First-principles data

When CdZnHgMgS$_{4}$ [Cm] is calculated with PBEsol+D3(BJ) (remark: doubtful: it includes the strain energy of another functional's geometry), the energy of mixing from Hg2ZnCdS4 and Mg2ZnCdS4 in the Cm structure is -2.792 meV/atom.